Calculated properties

compound & symmetry & case & theory & remark & result \\
\hline
Ag2AsPSr2 & P-6m2 & under 4 GPa pressure & PET-MAD-S 1.6+D3(BJ) (machine-learned potential) & - & volume 22.1 Å³ per atom \\
Ga2Al2AsBi3 & P3m1 & - & optPBE-vdW & - & c44 17.85 GPa; ν (Hill average) 0.271; polycrystalline longitudinal sound velocity 3.371 km s⁻¹; isotropic aggregate VS 1.889 km s⁻¹; elastic Debye temperature θD 198.8 K \\
Cu2GdMg & Fm-3m & - & GGA-PBEsol & without LO-TO splitting & top zone-centre optical mode 227 cm^-1 \\
CaMgP2Sr & Cmc2_1 & - & r²SCAN & - & lattice parameter along the a axis 4.270 Å; lattice constant b 16.60 Å; length of lattice vector c 7.031 Å; density 2.851 g/cm^3; mean nearest-neighbour distance 2.737 Å \\
As2CsKMg2 & P4mm & - & GGA-PBEsol & - & direction-averaged hole mass mh (harmonic mean) 0.586 mₑ; Hill-averaged shear modulus GH 15.01 GPa; Young's modulus E in the Hill approximation 36.72 GPa; c11 62.76 GPa; c12 7.46 GPa \\
CaTlO6Cl & P312 & - & GAM & - & theoretical smallest valence-to-conduction band gap at the same k-point 0.933 eV \\
AgBiO8W2 & I-4 & - & r²SCAN & - & lattice parameter along the a axis 5.311 Å; length of lattice vector c 11.47 Å; density 8.342 g/cm^3; mean nearest-neighbour distance 1.906 Å \\
NiHfN2 & I41/amd & - & PET-OMat-S (machine-learned potential) & not the ground state & c44 54.33 GPa; ν (Hill average) 0.325; polycrystalline longitudinal sound velocity 4.872 km s⁻¹; isotropic aggregate VS 2.480 km s⁻¹; elastic Debye temperature θD 377.1 K \\
Cu2InS4Si & I-42m & - & HSEsol+SOC & - & theoretical VBM–CBM gap 0.00 eV \\
AlB2-type HfB2 & P6/mmm & +2.25% biaxial strain in the (10-10) plane, other dimensions held & PET-MAD-S 1.6 (machine-learned potential) & without LO-TO splitting & top zone-centre optical mode 750 cm^-1 \\
AlF5K2 & P4/mmm & - & r2SCANh & - & theoretical smallest valence-to-conduction band gap at the same k-point 8.518 eV \\
InLaLi2Te4 & P2/m & - & r2SCAN+D3(BJ) & - & theoretical smallest valence-to-conduction band gap at the same k-point 0.435 eV \\